DFT results

Within r2SCAN+rVV10, AsS4Sr6 (space group Cmcm) is found to have an average net Bader charge per Sr atom of 1.43 e, an average net Bader charge per As atom of -2.07 e and an average net Bader charge per S atom of -1.55 e.
CrN (chromium nitride) (space group Pmmn) was studied in r²SCAN, where its average net Bader charge per Cr atom equals 1.45 e and its average net Bader charge per N atom equals -1.45 e.